{"formula": "cyclo[CCHCHCHCHCH]* → CHCHCHCHCCH* on Mo(111)", "xc": "harmonic transition-state theory on r2SCAN+rVV10//rev-vdW-DF2", "remark": "the same calculation in rev-vdW-DF2 missed its lab check on barriers", "log10(kf/s⁻¹) at 200 °C": 7.4, "log10(kf/s⁻¹) at 300 °C": 8.4, "log10(kf/s⁻¹) at 400 °C": 9.2, "log10 of the reverse rate constant in s⁻¹ at 300 °C": 3.5}
{"formula": "CH3N(C)CH2CNC(ads) → CH3N(C)CH2C(ads) + CN(ads) on Ni(111)", "xc": "harmonic transition-state theory on RPBE//rev-vdW-DF2", "log10(kf/s⁻¹) at 200 °C": 8.8, "log10(kf/s⁻¹) at 300 °C": 9.6, "log10(kf/s⁻¹) at 400 °C": 10.2, "log10 of the reverse reaction rate per site in s⁻¹ at unit coverages and 300 °C": 5.4}